{"formula": "low-density a-InGaZnO4 (ρ = 4.75 g/cm³)", "case": "O atom (bonded to 2 In and 1 Zn at 1.90 to 2.14 Å), defect-free, melt-quenched sample 1", "xc": "HSE06 on r2SCAN geometries", "remark": "such values missed their lab check; a learned potential made the glass", "quadrupole coupling C_Q of ¹⁷O [MHz]": 5.09}